Computed values

| formula | symmetry | method | energy of formation [eV/atom] |
|---|---|---|---|
| NiNbO3 | R-3c | DFT-r2SCAN | -2.02 |
| Ga6NP4As | P3m1 | BEEF-vdW | -0.28 |